{"formula": "NaCdPO4", "sg": "I-4", "case": "-3% biaxial strain in the (100) plane", "xc": "PBEsol", "lowest ω_opt(Γ) (< 0 if imaginary) [1/cm]": 94.87, "mean electronic dielectric constant ε_∞": 2.636, "polarization-averaged long-wavelength refractive index": 1.624}